Simulation summary

a Si dangling bond (backed by three Si) near the interface of SiO2 on Si(001) (model 3), 0.8 Å into the Si from interface 2, total charge 0, reaction: Si• + HF → Si-F + H by LC-ωPBE (remark: one path at one site in one model; the released atom ends up bonded, not free; not checked against measurements) → energy barrier from the initial state to the transition state 1.30 eV
near-interface Ga dangling bond with three N back-bonds at SiO₂ on both polar faces of Al₀.₂₅Ga₀.₇₅N, 0.6 Å into the Al0.25Ga0.75N from interface 1, the metal face, (0001), of Al0.25Ga0.75N against SiO2, total charge 0, reaction: among the atoms of Ga-H + H2O, a step that breaks Ga-H, Ga-O and O-H and forms Al-O, Ga-O and H-H by RPBE (remark: one path at one site in one model; a more direct path may be much lower; may include a change elsewhere in the stack; not checked against measurements) → energy barrier from the initial state to the transition state 1.10 eV, activation energy of the reverse reaction 0.23 eV
oxygen vacancy near the HfSiO₄/Si(001) interface, 0.4 Å into the amorphous HfSiO4 from interface 1, the upper (001) face of Si against HfSiO4, total charge +2, reaction: H in the O vacancy + H on a nearby anion → the vacancy + H2 by DFT-r2SCAN (remark: one path at one site in one model; the reactants have a lower arrangement; not checked against measurements) → energy barrier from the initial state to the transition state 0.92 eV, reaction energy 0.24 eV
Si3≡Si• dangling bond near the HfO₂/Si(001) interface, 0.6 Å into the Si from interface 1, the upper (001) face of Si against HfO2, total charge -1, reaction: Si-H + H in a bond of the channel → bare Si + H2 by HISS (remark: one path at one site in one model; the same calculation in HSE06 missed its lab check) → energy barrier from the initial state to the transition state 1.06 eV